Computed values

- HfZr2NbN4 (space group P4/mmm): PBEsol ΔHf -1.73 eV atom⁻¹